Within DFT-r2SCAN, a Pd interstitial (Pd_i) in zinc-blende ZnS (F-43m) is found to have a Bader charge of the Pd atom (defect charge +2) of 0.30 e, a Bader charge of the Pd atom (defect charge +1) of 0.21 e and a Bader charge of the Pd atom (defect charge 0) of -0.11 e.
Within DFT-r2SCAN, interstitial Pd in tetragonal PbTiO3 (P4mm) (remark: this charge state isn't settled) is found to have a Bader charge of the Pd atom (defect charge +4) of 0.93 e.